With PBEsol on r2SCAN+rVV10 geometries, we obtain for a rock-salt MgO supercell with 3 of its 16 Mg atoms replaced by Be (one SQS realization, zero-stress geometry, s.g. P1, a ≤ b ≤ c in pseudocubic notation) (remark: not checked against measurements) a mean Born effective charge of Mg along a of 1.97 e, a mean Born effective charge of Mg along b of 1.97 e, a mean Born effective charge of Mg along c of 1.97 e, a mean Born effective charge of Be along a of 1.90 e, a mean Born effective charge of Be along b of 1.98 e and a mean Born effective charge of Be along c of 1.85 e.
With CCSD(T)//ωB97X-D3(BJ), we obtain for the gas-phase dissociation SiEt(OMe)2 → SiEt(OMe) + OCH3 (remark: not checked against measurements) a bond dissociation energy at 0 K of 3.37 eV.
Calculations on an In atom (bonded to 6 O at 2.06 to 2.28 Å) in amorphous indium gallium zinc oxide with an atomic ratio of In:Ga:Zn = 3:1:2 (undefected host, quenched structure no. 2) with DFT (r2SCAN) (remark: such values missed their lab check, which had only other elements; a learned potential made the glass) yield a quadrupole coupling C_Q of ¹¹⁵In of 186 MHz and a field-gradient asymmetry η of 0.70.
With LAK on r2SCAN geometries, we obtain for an H atom (neighbours Zn at 1.75 Å (which has 4 O); nearest O at 2.52 and 2.56 Å) with the most spin in its sphere at interstitial H (charge 0; as H on metal; nearest metals Zn at 1.8 Å, Zn at 2.3 Å, In at 3.2 Å, Ga at 3.2 Å and In at 3.3 Å) in amorphous-phase InGaZnO4 (remark: a learned potential made the glass; the structure isn't a minimum in HSE06; this form is never the stable one in HSE06) an isotropic ¹H hyperfine coupling of 1027 MHz, a principal ¹H hyperfine value (smallest in size) of 1025 MHz, a principal ¹H hyperfine value (middle in size) of 1028 MHz and a principal ¹H hyperfine value (largest in size) of 1029 MHz.
With PBEsol on rescaled r2SCAN geometries, we obtain for a free-standing 3.04 nm thick (110) film of cubic NiAl (Pm-3m) (15 atomic planes, ordered array of 8.6 N adatoms per nm² on the upper surface, at 300 K, current flow in the [1-10] direction) (remark: not checked against measurements) a ballistic conductance per width of 23.9 G₀/nm, a ballistic conductance per cross-sectional area of 0.609 ×10¹⁵ S/m², a ratio to the bulk's ballistic conductance per area of 0.590, a ratio to the bulk's conductivity (at the same constant relaxation time) of 0.417 and a ratio to the clean film's ballistic conductance (along the same crystal direction) of 0.671.
With HSE06 on r2SCAN+rVV10 geometries, we obtain for polar orthorhombic (Pca21) HfO2 with Si on 6.25% of the cation sites ((111) film at +1% biaxial strain, one quasi-random Hf30Si2O64 cell, uniform polarization reversal through the tetragonal structure) (remark: not checked against measurements; the path passes a structure below both polar states; the tetragonal structure is distorted) a switching barrier of 12.6 meV per formula unit.
Calculations on the electron-induced dipolar dissociation of gaseous MoF3 into F⁻ and MoF2⁺ with B2GP-PLYP-D3(BJ)//ωB97X-D3(BJ) (remark: not checked against measurements) yield a thermochemical threshold energy at 0 K of 10.82 eV.
With PBE0-D3(BJ)//ωB97X-D3(BJ), we obtain for dissociative electron ionization of gaseous CF3CH2OCF2CHF2 to CF3CH2, rearranged CHF2CF2O⁺ and 2e⁻ (parent molecule: 1,1,2,2-tetrafluoroethyl 2,2,2-trifluoroethyl ether) a thermochemical threshold energy at 0 K of 11.17 eV.
Calculations on a free-standing 0.42 nm diameter [110] nanowire of tetragonal NbP (I41md) (4 atoms/cell, cell formula Nb2P2, 300 K, I ∥ wire axis) with DFT (r2SCAN) (remark: not checked against measurements; the relaxation wasn't fully converged; magnetic here, unlike the bulk, perhaps spuriously) yield a ballistic conductance (Fermi level shifted by -0.2 eV) of 1.49 G₀, a ballistic conductance (Fermi level shifted by -0.1 eV) of 1.50 G₀, a ballistic conductance (Fermi level shifted by +0.1 eV) of 1.53 G₀ and a ballistic conductance (Fermi level shifted by +0.2 eV) of 1.99 G₀.
With PBEsol on rescaled r2SCAN geometries, we obtain for hydrogen in an interstitial position (H_i) in orthorhombic Ni2Si (Pnma) (other low-energy H position, 3 Ni + 2 Si coordination, distance to nearest ideal Ni site 1.58 Å) (remark: not checked against measurements) a relative energy (above r2SCAN's most stable site, which has H next to 5 Ni and 1 Si; without zero-point energy) of 0.29 eV.
With rev-vdW-DF2 on r2SCAN+rVV10 geometries, we obtain for single Rh atom on free-standing monolayer 1H-WS2 with a single W vacancy (remark: the same calculation in r2SCAN+rVV10 missed its lab check) a binding energy (at its deepest site, against the free atom, positive if bound) of 8.90 eV, an energy relative to the free atom (at the transition state for passing through) of -5.25 eV, an energy relative to an adatom on the pristine sheet (at its deepest site) of -5.91 eV and an energy relative to an adatom on the pristine sheet (at the transition state for passing through) of -2.26 eV.
Calculations on pseudomorphic lead on a bare TaC (100) surface (1-monolayer film) with r2SCAN+rVV10 yield a work function of 3.94 eV, a shortest distance from the first layer to substrate C of 3.15 Å, a Bader charge per atom of the first layer of 0.04 e and a magnitude of the top layer's Hirshfeld spin moment per atom of 0.00 μB.